compound, symmetry, case, theory, E_strained − E_unstrained [meV/atom], direction-averaged in-plane stress σip (positive for tension) [GPa]
rhombohedral In3Al2As2Sb3, R3m, (0001) in-plane biaxial strain of -2%, PET-OMat-S (machine-learned potential), 7.331, -1.909